Calculated properties

r²SCAN run on HfZrS₃Se, two-dimensional structure finished: ionization energy = 6.2 eV
r²SCAN run on Mo₂SSe₃, two-dimensional structure (remark: doubtful) finished: ionization energy = 5.5 eV